First-principles data

At the DFT-r2SCAN level, a Zn atom (bonded to 4 O; 3.33 Å from the defect) at an O vacancy holding one H (charge -1; as H on metal; the missing O was bonded to 3 In and 1 Ga; nearest metals In at 2.0 Å, Ga at 2.1 Å, In at 2.2 Å, In at 2.2 Å and Zn at 3.3 Å) in amorphous oxide with a metal composition of In:Ga:Zn = 3:1:2 (remark: such values missed their lab check; a learned potential made the glass; it may ionize in a larger cell; metals trap two of the electrons, and in HSE06 such forms are almost never as stable as charge +1) shows a nuclear quadrupole coupling constant C_Q of ⁶⁷Zn of 15.4 MHz and a quadrupolar asymmetry parameter ηQ of 0.33. According to DFT-PBEsol, the band of the symmetric C-H stretch of CH2 bonded to two C (mixed with the C-H stretch of CH2 bonded to two C; the lower in wavenumber of 2 such; one mode per cell) at the reacting site after the step O-H* + Ir(EtCp)(cod) → O-Ir(cod)* + EtCpH (cod = 1,5-cyclooctadiene) on α-cristobalite SiO2(101) surface with 4.9 single silanol groups per nm² (lateral cell size 1.6 nm²) (remark: another conformer than in r2SCAN+rVV10; the product may have lower forms) has an average length of the bonds undergoing the stretching vibration of 1.109 Å. At the BEEF-vdW on rescaled rev-vdW-DF2 geometries level, N absorbed interstitially just under the (111) surface of Cu (N adlayer at 5.9 at./nm² (3 at./cell), most weakly held atom buried at its energetically preferred site no more than 2.15 Å down, rest of the layer still on the surface) (remark: the same calculation in rev-vdW-DF2 missed its lab check on pure metals; this atom moved to a lower site on the surface, so it may no longer be the most weakly bound; metastable, as a structure with a displaced host atom lies lower; reference state: metastable, as a structure with two adatoms bonded lies lower) shows an energy relative to the adsorbed state N* of 0.43 eV. According to DD-PBE0, interstitial hydrogen in amorphous indium gallium zinc oxide (In:Ga:Zn = 1:1:4) (sample #5 (156 atoms), Fermi level at the CBM, relative to ½H2) (remark: a learned potential made the glass; the activation energy is too high, to judge by measurements) has a sum of the lowest formation energy and the long-range migration barrier, charge +1 of 0.78 eV.